{"formula": "Nb4Ta2AsP5", "sg": "Imm2", "case": "+0.75% biaxial strain parallel to (001)", "xc": "GGA-PBEsol", "longest distance from Nb to its first shell of neighbours [Å]": 2.600, "strain normal to the (001) plane [%]": -0.764}